Computed values

crystal & space group & functional & mean atomic volume [Å^3/atom] \\
\hline
orthorhombic ordered ScHf₀.₅Zr₀.₅Co₂In & Amm2, No. 38 & MACE-MPA-0 (machine-learned potential) & 16.9 \\